a-SiO2 (4.1 OH/nm²), bis(1-dimethylamino-2-propoxo)nickel adsorbed, simulation cell cross-section 1.45 nm² | ωB97M-V//r2SCAN+rVV10 (remark: not checked against measurements; one patch of a glass that a learned potential made; the slab has a lower form) | adsorption energy for molecular (undissociated) adsorption, negative if favorable: -1.96 eV
bare Ru(0001) surface, reaction [C5H7O2]* + HfCp2Me2 → Me* + [C5H7O2]Hf(C5H5)2Me* (HfCp2Me2 = bis(cyclopentadienyl)dimethylhafnium) at a full inhibitor layer of acetylacetone (enol) (bound by Hacac → C5H7O2* + ½ H2; 2.5 per nm²), less one molecule per cell,, simulation cell cross-section 1.57 nm² | r2SCAN+rVV10 (remark: not checked against measurements) | energy of the adsorbed products relative to the separated reactants: -1.70 eV
a-Al2O3 (7.2 OH/nm²), reaction O-[C4H12NSi]* + WF6 → O-WF5* + [C4H12NSi]F at a full inhibitor layer of bis(dimethylamino)dimethylsilane (bound by SiMe2(NMe2)2 + H* → SiC4H12N* + C2H7N; 1.8 per nm²), in-plane cell area 1.11 nm², pressure of the gas 10 Pa | transition-state theory on optB88-vdW//r2SCAN+rVV10 (remark: not checked against measurements; an unconfirmed saddle; one patch of a glass that a learned potential made; the slab has a lower form; with estimated vibrations) | log10 of the net rate per site in s⁻¹ at 400 °C, ignoring competing reactions: -7.8 | log10 of the net rate per site in s⁻¹ at 550 °C, ignoring competing reactions: -6.5
bare Cu(111) surface, reaction Ru(PhEt)(Et-chd) → Ru(Et-chd)* + PhEt* (Ru(PhEt)(Et-chd) = (1-ethyl-1,4-cyclohexadiene)(ethylbenzene)ruthenium) at a full inhibitor layer of butanethiol (bound by BuSH → C4H9S* + ½ H2; 6.1 per nm²), less one molecule per cell,, in-plane cell area 1.48 nm², pressure of the gas 10 Pa | transition-state theory on r2SCAN+rVV10 (remark: not checked against measurements; a surface atom is drawn up, over an unknown barrier; from a constrained structure, not a true saddle; the inhibitors move aside, over an unknown barrier; with estimated vibrations) | log10 of the pre-exponential factor for the reaction from the adsorbed state in s⁻¹ at 250 °C: 14.0 | decadic logarithm of the rate coefficient in s⁻¹ for reaction out of the adsorbed state at 250 °C: -21.9
TiN(111) capped by 1 ML O in the next-layer N positions, with one in three O bearing H, (1-ethyl-1,4-cyclohexadiene)(ethylbenzene)ruthenium adsorbed, in-plane cell area 0.93 nm², pressure of the gas 10 Pa | transition-state theory on optB88-vdW//r2SCAN+rVV10 (remark: not checked against measurements; crowded by its periodic images) | log10(equilibrium coverage) of the molecularly adsorbed species at 250 °C, as a fraction of sites and with reactions neglected: -0.3
hydroxylated monoclinic ZrO2(-111), with 4.5 bridging OH per nm², carrying the product of Ru(chd)(CO)3 → Ru(chd)(CO)2* + CO, reaction Ru(chd)(CO)2* + H2 → Ru(chd)(CO)2(H2) (which leaves the surface), in-plane cell area 1.33 nm², pressure of the gas 10 Pa | transition-state theory on r2SCAN+rVV10 (remark: not checked against measurements) | log10(k_des/s⁻¹) of the gaseous product at 250 °C: 11.8 | log10 γ (γ = reaction probability per collision) at 250 °C: -7.9
W(110)-(2×1)-O (0.5 ML, threefold hollow sites), reaction RuCp2 → C10H9Ru* + H* (by C-H scission, on the surface's metal atoms; RuCp2 = bis(cyclopentadienyl)ruthenium), simulation cell cross-section 1.13 nm² | r2SCAN+rVV10 (remark: this method missed its lab check on barriers) | activation energy from the adsorbed state: 0.64 eV | apparent activation energy relative to the separated reactants: -0.15 eV
a-HfO2 (6.7 OH/nm²), reaction [CH3S]* + HfCl4 → Cl* + [CH3S]HfCl3 at a full inhibitor layer of methanethiol (bound by MeSH + OH* → CH3S* + H2O; 3.3 per nm²), less one molecule per cell,, in-plane cell area 1.19 nm², pressure of the gas 10 Pa | transition-state theory on optB88-vdW//r2SCAN+rVV10 (remark: not checked against measurements; from a constrained structure, not a true saddle; one patch of a glass that a learned potential made; the true top may be higher; with estimated vibrations) | decadic logarithm of the rate coefficient in s⁻¹ for reaction out of the adsorbed state at 250 °C: 5.8 | log10 γ (γ = reaction probability per collision) at 250 °C: -0.3
Cl/NH-terminated β-Si3N4(0001) (6.0 Cl nm⁻², 6.0 NH nm⁻²), reaction Cl* + HfCp(NMe2)3 → NMe2* + Hf(C5H5)Cl(NMe2)2 (HfCp(NMe2)3 = (cyclopentadienyl)tris(dimethylamido)hafnium), in-plane cell area 1.50 nm², pressure of the gas 10 Pa | transition-state theory on HSE06-D3(BJ)//r2SCAN+rVV10 (remark: r2SCAN+rVV10 missed its lab check on sticking probabilities) | log10 of the net rate per site in s⁻¹ at 150 °C, ignoring competing reactions: -32.3 | log10 of the net rate per site in s⁻¹ at 250 °C, ignoring competing reactions: -27.4 | log10 of the net rate per site in s⁻¹ at 350 °C, ignoring competing reactions: -24.0 | log10 of the net rate per site in s⁻¹ at 450 °C, ignoring competing reactions: -21.5